First-principles data

PBE predicts that a neutral Zn vacancy (site 3 of 5) in CdZn₅S₆ (cadmium zinc sulfide) (P3m1, #156) (36-atom supercell) (remark: doubtful: the moment doesn't fit the electron count, so bands are partly filled on this k-mesh) has a net spin magnetic moment per cell of 0.684 Bohr magnetons and a largest on-site spin moment of 0.062 Bohr magnetons.